Calculations on the (110) surface of CrIr (P4/mmm) (5.6 Å film) with PBEsol (remark: doubtful) yield an avg. NN distance r$_{NN}$ of 2.574 angstrom, a geometric slab thickness excluding atomic radii of 3.701 angstrom and a min. internuclear distance of 2.554 angstrom.

Calculations on the IrCo$_2$(0 0 1) surface (C2/m) (5.8 Å thick film) with PBEsol yield an avg. NN distance r$_{NN}$ of 2.457 angstrom, a geometric slab thickness excluding atomic radii of 4.079 angstrom and a min. internuclear distance of 2.432 angstrom.

Calculations on the Ag$_3$Cu$_2$(1 0 1) surface (P4/nmm) (8.4 Å thick film) with r2SCAN yield an avg. NN distance r$_{NN}$ of 2.632 angstrom, a geometric slab thickness excluding atomic radii of 8.050 angstrom and a min. internuclear distance of 2.407 angstrom.

With r2SCAN, we obtain for the Mo$_3$IrPt$_2$(1 0 0) surface (P2/m) (4.9 Å thick film) an avg. NN distance r$_{NN}$ of 2.671 angstrom, a geometric slab thickness excluding atomic radii of 3.020 angstrom and a min. internuclear distance of 2.642 angstrom.

With r2SCAN, we obtain for the (001) surface of Au6CuAl2 (Fmmm) (12.4 Å film) an avg. NN distance r$_{NN}$ of 2.655 angstrom, a geometric slab thickness excluding atomic radii of 10.39 angstrom and a min. internuclear distance of 2.640 angstrom.

With r2SCAN, we obtain for the ZrRhPdAl(1 0 0) surface (I$\bar{4}$m2) (4.1 Å thick film) an avg. NN distance r$_{NN}$ of 2.578 angstrom, a geometric slab thickness excluding atomic radii of 2.443 angstrom and a min. internuclear distance of 2.566 angstrom.

With PBEsol, we obtain for a (110)-cut slab of Y$_3$Pt$_2$Ni (~12 Å thick ({110} of the parent cubic lattice), outermost Pt replaced by Ir) an avg. NN distance r$_{NN}$ of 2.827 angstrom, a thickness t measured between outermost atomic centres of 9.807 angstrom and a distance from a substituted site to the nearest host atom in the film of 2.758 angstrom.

Calculations on the (110) surface of NiCuTe (F-43m) (8.2 Å film) with PBEsol yield an avg. NN distance r$_{NN}$ of 2.427 angstrom, a geometric slab thickness excluding atomic radii of 6.618 angstrom and a min. internuclear distance of 2.387 angstrom.